Crystal, System, Theory, Remark, Closest nonbonded contact between adsorbate H and surface Ti [Å], Largest-magnitude change in Ru-C bond length on adsorption (signed) [Å]
"RuCp2 adsorbed on fluorinated rutile TiO2(110), with 5.2 terminal F and 5.2 bridging F per nm²", "coverage 0.87 per nm², intact", r2SCAN+rVV10, "the gap nearly closes, so it's sensitive to the cell and method; the surface is metastable, as it has a lower form", 3.48, 0.010